NiB (space group Cmcm), P substituting for B, 1 in 12 by r2SCAN+rVV10 -> substitution energy 1.56 eV
orthorhombic Al2 Au1 Ca1 (space group Cmcm, No. 63), Pb_Al, 1/16 substitution by PBEsol -> substitution energy 0.59 eV
trigonal Ga1 H1 P1 Rb1 (space group P3m1, No. 156), Ba_Rb, 1/9 substitution by PBEsol -> substitution energy -0.09 eV
cubic Cd1 F6 Mg1 Rb2 (space group Fm3̄m, No. 225), Cu_Cd, 1/4 substitution by LDA (remark: doubtful: it includes the strain energy of another functional's geometry) -> substitution energy 1.98 eV
C15 TiCo₂, Ta_Co, 1/16 substitution by r²SCAN -> substitution energy 0.38 eV
tetragonal Al4 Pt4 Sr3 (space group I4̄2m, No. 121), Ge_Al, 1/12 substitution by r²SCAN -> substitution energy 0.27 eV
L10 VIr, Mg_V, 1/16 substitution by PBEsol -> substitution energy 0.83 eV
orthorhombic Hf2 Pd1 Si2 (space group Immm, No. 71), Al_Si, 1/16 substitution by BEEF-vdW -> substitution energy 0.88 eV
orthorhombic Co1 Ni1 Si1 (space group Pnma, No. 62), Cr_Si, 1/8 substitution by r²SCAN (remark: doubtful: it includes the strain energy of another functional's geometry) -> substitution energy 2.41 eV
D019 MoCo₃, Zn_Co, 1/18 substitution by SevenNet-l3i5 (machine-learned potential) -> substitution energy 0.41 eV
hexagonal tricalcium silicate (space group P6₃mc, No. 186), F_O (site 3 of 3), 1/20 substitution by HSE06 -> substitution energy 2.11 eV
In2AlAs3 (space group P63mc), Sn substituting for In (site 1 of 2), 1 in 16 by PBEsol (remark: doubtful) -> substitution energy 0.66 eV
Rb2NbCl6 (space group Fm-3m), V substituting for Nb, 1 in 4 by OFR2 (remark: doubtful: it includes the strain energy of another functional's geometry) -> substitution energy -0.53 eV
Hf3Mn2Ir (space group P4/mmm), Co substituting for Mn, 1 in 8 by r²SCAN -> substitution energy -0.83 eV
stannite-type Cu₂CdSiTe₄, Ag_Cu, 1/8 substitution by LDA -> substitution energy 0.09 eV
tetragonal Ca1 Cr1 Mn1 P2 (space group I4̄m2, No. 119), Na_Ca, 1/5 substitution by PBEsol -> substitution energy 1.71 eV
Mg3CdSe4 (space group P-43m), Zn substituting for Cd, 1 in 8 by HSE06 (remark: doubtful: it includes the strain energy of another functional's geometry) -> substitution energy -0.13 eV
Hf2Si (space group I4/mcm), Ga substituting for Hf, 1 in 16 by PBEsol -> substitution energy 1.67 eV
tetragonal Pt9 Sn1 Zr2 (space group P4/mmm, No. 123), Cu_Pt (site 2 of 4), 1/18 substitution by BEEF-vdW (remark: doubtful: it includes the strain energy of another functional's geometry) -> substitution energy 1.06 eV
L12 titanium trialuminide, Na_Ti, 1/8 substitution by r2SCAN+SOC -> substitution energy 1.96 eV
tetragonal N5 Ta4 (space group I4/m, No. 87), Se_N (5-fold site), 1/20 substitution by r2SCAN+SOC (remark: doubtful: it includes the strain energy of another functional's geometry) -> substitution energy 4.30 eV
monoclinic tritin tetroxide (space group P2₁/c, No. 14), Se_Sn (6-fold site), 1/12 substitution by rVV10 -> substitution energy 4.23 eV
monoclinic ordered Ta₀.₅Nb₀.₅P (space group Pc, No. 7), Sb_P (next to 1 Nb and 5 Ta), 1/16 substitution by HSE06 -> substitution energy 2.92 eV
tetragonal Al1 Ru4 Ta1 Ti2 (space group P4/mmm, No. 123), Fe_Ru, 1/16 substitution by PBEsol -> substitution energy 0.67 eV